DFT results

Hf on Si's site next to a vacancy of O in α-quartz SiO2 in P3221 (charge +1, spin 1/2, about C1 symmetry, nucleus: O with 2 Si at 1.59 to 1.64 Å, 1.59 Å from the atom with the most spin) was studied in PBEsol on HSE06 geometries (remark: this charge is never the stable one), where its isotropic part of the ¹⁷O hyperfine tensor equals -50.2 MHz, its uniaxial hyperfine constant b of the oxygen-17 nucleus (A∥ = a + 2b) equals -9.83 MHz, its electric quadrupole interaction constant eQV_zz/h of O-17 equals -4.80 MHz and its spin-up minus spin-down electron count in the atom's Voronoi cell equals 0.068 electrons.